DFT results

Calculations on NV⁻ in 3C-SiC with side Sn and back Ge at (+2, +2, 0)% strain with r²SCAN energies of spin-polarised determinants yield a singlet energy relative to the triplet of 0.13 eV.